* P63/mmc Mg(10-10) on Fm-3m PbSe(100): r²SCAN+rVV10 with HSE06 band edges (remark: this method failed a lab check: a barrier's change between two metals on one substrate) Schottky barrier height for holes 0.829 eV
* BiLa3O6 in R-3: r²SCAN shear modulus μ 41 GPa, Young's modulus E 110 GPa
* InGaP2(100) [zincblende (110)]/Bi2O2Se(103) heterojunction: r²SCAN+rVV10 with HSE06 band edges VBM of the film relative to the substrate 0.589 eV, CBM of the film relative to the substrate 1.42 eV
* CdZnTe2(001)–Tb interface: r²SCAN with HSE06 band edges (remark: this method failed a lab check: a barrier's change between two contacts on one III–V crystal; this method failed a lab check: a barrier's change between two nitrides or other such compounds on Si or Ge; 4f levels left out) Schottky barrier height for electrons 0.0862 eV, Schottky barrier height for holes 1.39 eV